Calculations on tetragonal Sr₅CaGe₂O₂ (I4/mmm, #139) with DFT-HSE06 (remark: doubtful: the cell and its end members may not have kept one structure) yield an energy of mixing from Ca3GeO and Sr3GeO in the Pm-3m structure of 11.80 meV/atom.
With DFT-r2SCAN, we obtain for tetragonal SrCa₅Ge₂O₂ (I4/mmm, #139) (remark: doubtful: the cell and its end members may not have kept one structure) an energy of mixing from Ca3GeO and Sr3GeO in the Pm-3m structure of 15.78 meV/atom.